Calculations on an O vacancy with added F near the interface of amorphous Al2O3 on SnO(001) (2.7 Å into the SnO from interface 1) with HISS (remark: one site in one model; includes a wider rearrangement of the stack; not checked against measurements) yield a binding energy of F relative to a free F atom (positive if bound), charge state +1 before and after binding of 4.22 eV.
With HSE, we obtain for the oxygen vacancy with an added fluorine atom near the interface of Al2O3 deposited on GaN(0001) (1.1 Å into the amorphous Al2O3 from interface 2, the N face, (000-1), of GaN against Al2O3) (remark: one site in one model; not checked against measurements) a binding energy of F relative to a free F atom (positive if bound), charge state +1 before and after binding of 6.89 eV.